First-principles data

| Compound | Case | Functional | Remark | Result |
|---|---|---|---|---|
| amorphous In-Ga-Zn oxide (In:Ga:Zn = 2:1:1) | O atom (of a hydroxyl; neighbours In at 2.15 Å (which has 5 O), In at 2.25 Å (5 O), In at 2.35 Å (4 O); H at 0.981 Å; 0.98 Å from the defect) at interstitial H (charge -1; as a hydroxyl; nearest metals In at 2.5 Å, In at 2.7 Å, Zn at 2.7 Å, In at 2.8 Å and Ga at 3.0 Å) | r²SCAN | not checked against measurements; a learned potential made the glass; metals trap two of the electrons, and in HSE06 such forms are almost never as stable as charge +1; includes a lasting rearrangement of the glass; without the cell's charged background, about 0.2 eV higher per unit of positive charge; with the core hole its sign may differ | initial-state O 1s binding energy relative to the average for oxygen in the defect-free film 1.10 eV; defect-induced initial-state shift in the O 1s binding energy of the same atom 1.08 eV |
| amorphous InGaZnO4 with a low mass density of 5.24 g cm⁻³ | O atom (bonded to 1 In and 2 Ga; to 2 In, 1 Ga and 1 Zn without the defect; 2.85 Å from the defect) at an O vacancy holding two H (charge +2; as one H on metal and a hydroxyl; the missing O was bonded to 2 In and 2 Zn; nearest metals Zn at 1.9 Å, Zn at 2.0 Å, In at 2.3 Å, In at 2.7 Å and Ga at 3.5 Å) | r²SCAN | not checked against measurements; a learned potential made the glass; without the cell's charged background, about 0.2 eV higher per unit of positive charge; with the core hole its sign may differ | initial-state O 1s binding energy relative to the average for oxygen in the defect-free film 0.41 eV; defect-induced initial-state shift in the O 1s binding energy of the same atom 0.91 eV |
| a-InGaZnO (In:Ga:Zn = 4:1:1) | O atom (bonded to 2 In, 1 Ga and 1 Zn; 2.96 Å from the defect) at an O vacancy holding one H (charge +1; as H on metal; the missing O was bonded to 1 In and 2 Ga; nearest metals Ga at 1.8 Å, In at 2.3 Å, Ga at 2.7 Å, In at 3.6 Å and In at 3.6 Å) | r²SCAN | not checked against measurements; a learned potential made the glass; without the cell's charged background, about 0.2 eV higher per unit of positive charge; with the core hole its sign may differ | initial-state O 1s binding energy relative to the average for oxygen in the defect-free film 0.35 eV; defect-induced initial-state shift in the O 1s binding energy of the same atom -0.04 eV |
| a-InGaZnO (In:Ga:Zn = 2:1:2) | O vacancy holding one H (charge +1) | r²SCAN | not checked against measurements; a learned potential made the glass; without the cell's charged background, about 0.2 eV higher per unit of positive charge; with the core hole its sign may differ; some sites include a lasting rearrangement of the glass | initial-state ΔE_B(O 1s) (mean for the defect's O neighbors within 4 Å, referenced to the same atoms in the defect-free cell, averaged over 12 sites) 0.13 eV; lowest of 12 per-site averages of the initial-state O 1s XPS binding energy shift for oxygen within 4 Å of the defect, with respect to the same atoms in its absence -0.07 eV; highest of 12 per-site averages of the initial-state O 1s XPS binding energy shift for oxygen within 4 Å of the defect, with respect to the same atoms in its absence 0.25 eV |
| amorphous In2O3 | O atom (bonded to 3 In; 3.03 Å from the defect) at an O vacancy (charge +2; the missing O was bonded to 3 In; nearest metals In at 2.2 Å, In at 2.4 Å, In at 2.6 Å, In at 3.2 Å and In at 3.6 Å) | r²SCAN | not checked against measurements; a learned potential made the glass; without the cell's charged background, about 0.2 eV higher per unit of positive charge; with the core hole its sign may differ | initial-state O 1s binding energy relative to the average for oxygen in the defect-free film -0.27 eV; defect-induced initial-state shift in the O 1s binding energy of the same atom -0.16 eV |
| a-InGaZnO (In:Ga:Zn = 1:1:2) | O atom (bonded to 2 In and 2 Zn; 2.65 Å from the defect) at interstitial H (charge -1; as H on metal; nearest metals Zn at 1.7 Å, Zn at 1.7 Å, Ga at 2.5 Å, Zn at 3.0 Å and Ga at 3.2 Å) | r²SCAN | not checked against measurements; a learned potential made the glass; usually not the lowest form at this charge; without the cell's charged background, about 0.2 eV higher per unit of positive charge; with the core hole its sign may differ | initial-state O 1s binding energy relative to the average for oxygen in the defect-free film -0.18 eV; defect-induced initial-state shift in the O 1s binding energy of the same atom -0.16 eV |
| a-In-Zn-O (cation ratio In:Zn = 1:2) | O atom (bonded to 1 In and 3 Zn; 3.18 Å from the defect) at an O vacancy (charge 0; the missing O was bonded to 2 In and 2 Zn; nearest metals Zn at 1.7 Å, In at 1.8 Å, In at 2.1 Å, Zn at 2.9 Å and Zn at 3.5 Å) | r²SCAN | not checked against measurements; a learned potential made the glass; it may ionize in a larger cell; with the core hole its sign may differ | initial-state O 1s binding energy relative to the average for oxygen in the defect-free film -0.46 eV; defect-induced initial-state shift in the O 1s binding energy of the same atom -0.18 eV |
| a-Ga-Zn-O (cation ratio Ga:Zn = 2:1) | O atom (bonded to 2 Ga and 1 Zn; to 2 Ga and 2 Zn without the defect; 2.89 Å from the defect) at an O vacancy holding one H (charge -1; as H on metal; the missing O was bonded to 2 Ga and 1 Zn; nearest metals Ga at 1.3 Å, Ga at 2.0 Å, Zn at 2.1 Å, Ga at 3.1 Å and Ga at 3.3 Å) | r²SCAN | not checked against measurements; a learned potential made the glass; metals trap two of the electrons, and in HSE06 such forms are almost never as stable as charge +1; without the cell's charged background, about 0.2 eV higher per unit of positive charge; with the core hole its sign may differ | initial-state O 1s binding energy relative to the average for oxygen in the defect-free film -0.07 eV; defect-induced initial-state shift in the O 1s binding energy of the same atom 0.01 eV |
| a-In-Zn-O (cation ratio In:Zn = 1:5) | O atom (bonded to 4 Zn; 3.23 Å from the defect) at interstitial H (charge -1; as H on metal; nearest metals Zn at 1.6 Å, Zn at 1.7 Å, Zn at 2.7 Å, Zn at 2.7 Å and Zn at 2.8 Å) | r²SCAN | not checked against measurements; a learned potential made the glass; usually not the lowest form at this charge; without the cell's charged background, about 0.2 eV higher per unit of positive charge; with the core hole its sign may differ | initial-state O 1s binding energy relative to the average for oxygen in the defect-free film -0.27 eV; defect-induced initial-state shift in the O 1s binding energy of the same atom -0.01 eV |
| amorphous Ga-Zn oxide (Ga:Zn = 1:5) | O atom (of a hydroxyl; neighbours Ga at 1.92 Å (which has 4 O), Zn at 2.01 Å (4 O); H at 0.985 Å; 0.99 Å from the defect) at interstitial H (charge -1; as a hydroxyl; nearest metals Ga at 2.4 Å, Zn at 2.5 Å, Zn at 2.5 Å, Zn at 2.6 Å and Zn at 3.0 Å) | r²SCAN | not checked against measurements; a learned potential made the glass; it may ionize in a larger cell; metals trap two of the electrons, and in HSE06 such forms are almost never as stable as charge +1; includes a lasting rearrangement of the glass; without the cell's charged background, about 0.2 eV higher per unit of positive charge; with the core hole its sign may differ | initial-state O 1s binding energy relative to the average for oxygen in the defect-free film 0.31 eV; defect-induced initial-state shift in the O 1s binding energy of the same atom -0.14 eV |
| a-In-Zn-O (cation ratio In:Zn = 1:1) | O atom (bonded to 2 In and 2 Zn; 2.87 Å from the defect) at an O vacancy (charge 0; the missing O was bonded to 3 In and 1 Zn; nearest metals Zn at 1.9 Å, In at 2.1 Å, In at 2.2 Å, In at 2.7 Å and Zn at 3.3 Å) | r²SCAN | not checked against measurements; a learned potential made the glass; the structure isn't a minimum in HSE06; it may ionize in a larger cell; with the core hole its sign may differ | initial-state O 1s binding energy relative to the average for oxygen in the defect-free film 0.32 eV; defect-induced initial-state shift in the O 1s binding energy of the same atom 0.31 eV |
| a-InGaZnO (In:Ga:Zn = 3:1:1) | O atom (bonded to 2 In and 1 Ga; 3.99 Å from the defect) at interstitial H (charge +1; as a hydroxyl; nearest metals In at 2.5 Å, Ga at 2.6 Å, In at 2.7 Å, In at 2.7 Å and In at 2.8 Å) | r²SCAN | not checked against measurements; a learned potential made the glass; without the cell's charged background, about 0.2 eV higher per unit of positive charge; with the core hole its sign may differ | initial-state O 1s binding energy relative to the average for oxygen in the defect-free film 0.34 eV; defect-induced initial-state shift in the O 1s binding energy of the same atom 0.14 eV |
| amorphous form of Ga2O3 | O atom (bonded to 4 Ga; to 3 Ga without the defect; 2.63 Å from the defect) at an O vacancy holding one H (charge -1; as H on metal; the missing O was bonded to 3 Ga; nearest metals Ga at 1.6 Å, Ga at 1.6 Å, Ga at 2.1 Å, Ga at 3.3 Å and Ga at 3.4 Å) | r²SCAN | not checked against measurements; a learned potential made the glass; metals trap two of the electrons, and in HSE06 such forms are almost never as stable as charge +1; without the cell's charged background, about 0.2 eV higher per unit of positive charge; with the core hole its sign may differ | initial-state O 1s binding energy relative to the average for oxygen in the defect-free film -0.27 eV; defect-induced initial-state shift in the O 1s binding energy of the same atom -0.17 eV |
| a-In-Ga-O (cation ratio In:Ga = 1:5) | O atom (bonded to 3 Ga; 2.81 Å from the defect) (the lower in shift of 2 such) at interstitial H (charge +1; as a hydroxyl; nearest metals Ga at 2.5 Å, Ga at 2.5 Å, Ga at 2.7 Å, Ga at 2.8 Å and Ga at 3.1 Å) | r²SCAN | not checked against measurements; a learned potential made the glass; without the cell's charged background, about 0.2 eV higher per unit of positive charge; with the core hole its sign may differ | initial-state O 1s binding energy relative to the average for oxygen in the defect-free film 0.11 eV; defect-induced initial-state shift in the O 1s binding energy of the same atom 0.09 eV |
| a-InGaZnO (In:Ga:Zn = 1:4:1) | O atom (bonded to 2 Ga and 2 Zn; 2.40 Å from the defect) at an O vacancy holding one H (charge +1; as H on metal; the missing O was bonded to 3 Ga; nearest metals Ga at 1.8 Å, Ga at 2.0 Å, Ga at 2.2 Å, Ga at 3.1 Å and Zn at 3.1 Å) | r²SCAN | not checked against measurements; a learned potential made the glass; without the cell's charged background, about 0.2 eV higher per unit of positive charge; with the core hole its sign may differ | initial-state O 1s binding energy relative to the average for oxygen in the defect-free film 0.65 eV; defect-induced initial-state shift in the O 1s binding energy of the same atom 0.36 eV |
| a-In-Zn-O (cation ratio In:Zn = 2:1) | O atom (bonded to 3 In; 1.85 Å from the defect) at interstitial H (charge +1; as a hydroxyl; nearest metals In at 2.6 Å, Zn at 2.6 Å, In at 2.7 Å, In at 3.1 Å and In at 3.2 Å) | r²SCAN | not checked against measurements; a learned potential made the glass; includes a lasting rearrangement of the glass; without the cell's charged background, about 0.2 eV higher per unit of positive charge; with the core hole its sign may differ | initial-state O 1s binding energy relative to the average for oxygen in the defect-free film 0.34 eV; defect-induced initial-state shift in the O 1s binding energy of the same atom 0.23 eV |
| amorphous In-Ga-Zn oxide (In:Ga:Zn = 5:1:3) | O atom (bonded to 1 In, 1 Ga and 1 Zn; to 1 In, 1 Ga and 2 Zn without the defect; 2.99 Å from the defect) at interstitial H (charge -1; as a hydroxyl; nearest metals Zn at 2.4 Å, Zn at 2.5 Å, In at 2.5 Å, In at 2.9 Å and In at 3.3 Å) | r²SCAN | not checked against measurements; a learned potential made the glass; it may ionize in a larger cell; metals trap two of the electrons, and in HSE06 such forms are almost never as stable as charge +1; includes a lasting rearrangement of the glass; without the cell's charged background, about 0.2 eV higher per unit of positive charge; with the core hole its sign may differ | initial-state O 1s binding energy relative to the average for oxygen in the defect-free film 0.27 eV; defect-induced initial-state shift in the O 1s binding energy of the same atom -0.38 eV |
| amorphous In-Ga-Zn oxide (In:Ga:Zn = 2:2:1) | O atom (bonded to 1 In and 2 Zn; 2.79 Å from the defect) at interstitial H (charge -1; as H on metal; nearest metals In at 1.9 Å, In at 2.0 Å, Zn at 2.5 Å, Ga at 2.7 Å and Zn at 3.1 Å) | r²SCAN | not checked against measurements; a learned potential made the glass; usually not the lowest form at this charge; includes a lasting rearrangement of the glass; without the cell's charged background, about 0.2 eV higher per unit of positive charge; with the core hole its sign may differ | initial-state O 1s binding energy relative to the average for oxygen in the defect-free film -0.85 eV; defect-induced initial-state shift in the O 1s binding energy of the same atom 0.17 eV |
| a-In-Ga-O (cation ratio In:Ga = 1:2) | O atom (of a hydroxyl; neighbours Ga at 1.95 Å (which has 5 O), In at 2.29 Å (5 O); H at 0.972 Å; 0.97 Å from the defect) at interstitial H (charge -1; as a hydroxyl; nearest metals Ga at 2.4 Å, In at 2.5 Å, In at 2.8 Å, Ga at 2.9 Å and Ga at 3.0 Å) | r²SCAN | not checked against measurements; a learned potential made the glass; it may ionize in a larger cell; metals trap two of the electrons, and in HSE06 such forms are almost never as stable as charge +1; without the cell's charged background, about 0.2 eV higher per unit of positive charge; with the core hole its sign may differ | initial-state O 1s binding energy relative to the average for oxygen in the defect-free film 0.58 eV; defect-induced initial-state shift in the O 1s binding energy of the same atom 0.70 eV |
| a-InGaZnO (In:Ga:Zn = 2:1:3) | O atom (bonded to 2 In and 1 Ga; 3.78 Å from the defect) at interstitial H (charge +1; as a hydroxyl; nearest metals Zn at 2.5 Å, In at 2.7 Å, In at 2.7 Å, In at 2.7 Å and Zn at 2.9 Å) | r²SCAN | not checked against measurements; a learned potential made the glass; includes a lasting rearrangement of the glass; without the cell's charged background, about 0.2 eV higher per unit of positive charge; with the core hole its sign may differ | initial-state O 1s binding energy relative to the average for oxygen in the defect-free film 0.05 eV; defect-induced initial-state shift in the O 1s binding energy of the same atom 0.00 eV |
| a-InGaZnO (In:Ga:Zn = 10:1:1) | O atom (bonded to 3 In and 1 Zn; 2.70 Å from the defect) at interstitial H (charge -1; as a hydroxyl; nearest metals In at 2.6 Å, Zn at 2.6 Å, In at 2.7 Å, In at 2.8 Å and Zn at 2.9 Å) | r²SCAN | not checked against measurements; a learned potential made the glass; it may ionize in a larger cell; metals trap two of the electrons, and in HSE06 such forms are almost never as stable as charge +1; without the cell's charged background, about 0.2 eV higher per unit of positive charge; with the core hole its sign may differ | initial-state O 1s binding energy relative to the average for oxygen in the defect-free film 0.01 eV; defect-induced initial-state shift in the O 1s binding energy of the same atom 0.01 eV |
| a-In-Ga-O (cation ratio In:Ga = 3:1) | O atom (bonded to 4 In; 2.47 Å from the defect) at interstitial H (charge +1; as a hydroxyl; nearest metals In at 2.7 Å, In at 2.8 Å, In at 2.8 Å, In at 3.0 Å and In at 3.0 Å) | r²SCAN | not checked against measurements; a learned potential made the glass; includes a lasting rearrangement of the glass; without the cell's charged background, about 0.2 eV higher per unit of positive charge; with the core hole its sign may differ | initial-state O 1s binding energy relative to the average for oxygen in the defect-free film -0.10 eV; defect-induced initial-state shift in the O 1s binding energy of the same atom -0.28 eV |
| a-Ga-Zn-O (cation ratio Ga:Zn = 5:1) | O atom (bonded to 2 Ga and 1 Zn; 3.11 Å from the defect) at interstitial H (charge +1; as a hydroxyl; nearest metals Ga at 2.3 Å, Ga at 2.4 Å, Zn at 2.4 Å, Ga at 2.7 Å and Ga at 2.8 Å) | r²SCAN | not checked against measurements; a learned potential made the glass; without the cell's charged background, about 0.2 eV higher per unit of positive charge; with the core hole its sign may differ | initial-state O 1s binding energy relative to the average for oxygen in the defect-free film -0.20 eV; defect-induced initial-state shift in the O 1s binding energy of the same atom -0.02 eV |
| a-In-Zn-O (cation ratio In:Zn = 1:3) | O atom (neighbours Zn at 1.87 Å (which has 3 O), Zn at 2.06 Å (5 O), In at 2.09 Å (5 O), Zn at 2.13 Å (5 O); 2.45 Å from the defect) at an O vacancy (charge +2; the missing O was bonded to 1 In and 3 Zn; nearest metals Zn at 2.0 Å, Zn at 2.3 Å, In at 2.6 Å, Zn at 2.7 Å and Zn at 3.3 Å) | r²SCAN | not checked against measurements; a learned potential made the glass; without the cell's charged background, about 0.2 eV higher per unit of positive charge; with the core hole its sign may differ | initial-state O 1s binding energy relative to the average for oxygen in the defect-free film 0.18 eV; defect-induced initial-state shift in the O 1s binding energy of the same atom 0.71 eV |